SiCl3 adsorbed on hydroxylated α-Al2O3(0001), with 15.3 bridging OH per nm², coverage 0.73 per nm², intact | ωB97M-V//r²SCAN+rVV10 (remark: not checked against measurements; a bond of the surface opens) | electronic adsorption energy ΔE_ads, exothermic negative -1.02 eV
SiH2Cl2 adsorbed on bare monoclinic ZrO2(-111), coverage 0.75 per nm², intact | RPA+rSE@PBEsol//r²SCAN+rVV10 (remark: not checked against measurements; at best metastable, as a reacted form is lower in r2SCAN+rVV10) | electronic adsorption energy ΔE_ads, exothermic negative -1.41 eV